Computed values

[r²SCAN+rVV10] AuRbTe in Pmma, #51: electron occupation of the 5p subshell per tellurium atom = 4.8, tellurium 5p band centre (filled states only, valence band top at zero) = -2.12 eV
[DFT-r2SCAN] Ag2Ba8Sn in P1, #1: nearest-neighbour Ba–Ag distance = 3.34 Å, nearest-neighbour Ba–Sn distance = 3.46 Å
[DFT-r2SCAN] Ni8Sn2Ge in Immm: imaginary dielectric function ε2 (interband only) at 3 eV = 7.8, imaginary dielectric function ε2 (interband only) at 5 eV = 7.7
[DFT-r2SCAN] Ca2Zn2Sn in Cmmm: average QTAIM charge of Ca = 1.33 e, average QTAIM charge of Zn = -0.65 e, average QTAIM charge of Sn = -1.37 e